DFT results

Within rev-vdW-DF2, solid Pt(C10H5F7NO)2 (C10H5F7NO has SMILES [O-]C(=Cc1ccccn1)C(F)(F)C(F)(F)C(F)(F)F) (molecular crystal, P21/c symmetry, primitive-cell Z = 2, hypothetical structure with the Pd analogue as template) is found to have a lowest optic mode frequency at the Brillouin-zone centre of 17 cm-1.